DFT results

r2SCAN+rVV10 gives InAlSe3 (Cmc21) a hole mass (along b) of 0.63 m_e, a hole mass (along a) of 1.2 m_e and a hole mass (along c) of 2.7 m_e. r2SCAN+rVV10 gives stannous metaphosphate (Pbca) an electrons per atom (filled shells, Sn 5s) of 1.7, a band centre from the valence band top (filled shells, Sn 5s) of -2.96 eV, an electrons per atom (filled shells, Sn 5p) of 1.0, a band centre from the valence band top (filled shells, Sn 5p) of -3.62 eV, an electrons per atom (filled shells, P 3p) of 1.1 and a band centre from the valence band top (filled shells, P 3p) of -6.65 eV. r2SCAN+rVV10 predicts that C10H18MnN2O8 (P21/c) has a mean Bader basin volume (N) of 12.0 Å³, a mean Bader basin volume (H) of 5.2 Å³, a mean Bader basin volume (Mn) of 10.0 Å³, a mean Bader basin volume (C) of 8.5 Å³ and a mean Bader basin volume (O) of 16.7 Å³. r2SCAN+rVV10 gives GeN4H10F6 (P21/c) a distance to the next valence band of 0.00 eV. HSE gives CsPuS2 (R-3m) a calculated least direct gap of 2.16 eV. HSE gives RbPa2Se5 (Immm) a calculated band gap of 0.00 eV. r²SCAN gives Mg2AuZn3 (Fmmm) a formation energy of -0.26 eV per atom. r²SCAN gives Mg2CuZn3 (P63/mmc) a nearest neighbours (Zn–Zn) of 2.52 Å, a nearest neighbours (Cu–Zn) of 2.55 Å and a nearest neighbours (Mg–Zn) of 2.95 Å. r2SCAN+SOC predicts that LaRh(BO3)2 (R-3) has a r2SCAN gap with the coupling of 2.22 eV. r²SCAN gives LaAlGeO5 (C2/c) a distance to the next valence band of 0.01 eV. r²SCAN gives IrPd3In4 (P4/mmm) a mean Bader charge (Ir) of -0.96 e, a mean Bader charge (Pd) of -0.60 e and a mean Bader charge (In) of 0.69 e. r2SCAN+rVV10 gives Ba4OBr6 (P63mc) a gap slope with pressure of 80.8 meV/GPa, a calculated gap slope with log volume of -2.49 eV and a hydrostatic bulk modulus of 30.8 GPa. r²SCAN gives YScCr2Si2C (Cm) a volume of 15.7 Å³ per atom. r²SCAN predicts that YbNi4As2 (P42/mnm) has an absorption of a small sphere in water (400 to 700 nm) of 23 μm²/μm³ and an absorption of a small sphere in water (700 to 1350 nm) of 6.6 μm²/μm³. r²SCAN gives CaAuSi (P-6m2) a colour CIELAB (L*) of 75, a colour CIELAB (a*) of 2, a colour CIELAB (b*) of -4 and a colour CIELAB (C*) of 5. r²SCAN predicts that zirconium(IV) oxide (Pbca) has a bulk over shear modulus of 2.59, a longitudinal sound speed of 7.33 km/s, a transverse sound speed of 3.70 km/s, a mean sound speed of 4.15 km/s, a Debye temperature of 521 K and a minimum lattice thermal conductivity of 1.5 W/(m K). When ZrO2 (phase not stated) is measured, the longitudinal speed of sound is 7020 m/s, or 7.02 km/s (ceramic, sample density 5.70 g/cm3) and the transverse speed of sound is 3660 m/s (ceramic, sample density 5.70 g/cm3).